Computed values

formula & system & method & remark & result \\
\hline
isolated slab of 6 cation layers cleaved from bulk rutile TiO$_{2}$ (P42/mnm) along the (110) plane & 2×1 cell, bare, doped with 1 Ce for Ti per 38 Å² cell, dopants in the outermost cation layer & LDA on r2SCAN+rVV10 geometries & not checked against measurements & solution energy (taking up fluorite CeO2 and giving off rutile TiO2) 1.139 eV per Ce; change in the vacuum level difference across the slab relative to the undoped slab (surface closer to the dopants minus surface farther away) -1.66 eV \\
free-standing (001) slab of monoclinic (P21/c) ZrO$_{2}$ with 6 cation layers & 2×1 cell, bare, doped with 1 Ce for Zr per 54 Å² cell, dopants in the outermost cation layer & PBEsol on r2SCAN+rVV10 geometries & not checked against measurements & ΔE$_{sol}$ per Ce, C1 CeO$_{2}$ → m-ZrO$_{2}$ -0.254 eV per Ce; change in the vacuum level difference across the slab relative to the undoped slab (surface closer to the dopants minus surface farther away) -0.49 eV \\
free-standing (001) slab of monoclinic (P21/c) HfO$_{2}$ with 6 cation layers & 2×1 cell, bare, doped with 1 Ce for Hf per 53 Å² cell, dopants in the outermost cation layer & r2SCAN on r2SCAN+rVV10 geometries & not checked against measurements & ΔE$_{sol}$ per Ce, C1 CeO$_{2}$ → m-HfO$_{2}$ -0.486 eV per Ce; change in the vacuum level difference across the slab relative to the undoped slab (surface closer to the dopants minus surface farther away) -0.72 eV \\